{"compound": "CoO5Ra3", "space_group": "R3c, rhombohedral", "method": "r2SCAN+U", "calculated density [g/cm³]": 7.76, "energy above the convex hull of competing phases [meV/atom]": 34}
{"compound": "PbOs2O6", "space_group": "Cmmm", "method": "r²SCAN", "net magnetization [Bohr magnetons per atom]": 0.00}
{"compound": "CaMg2Si2Sr", "space_group": "Pmc21, orthorhombic", "method": "HSE06", "calculated Eg (direct) [eV]": 0.35}
{"compound": "MnFeCo", "space_group": "Pnma", "method": "r²SCAN", "formation energy from the elements [eV atom⁻¹]": -0.07}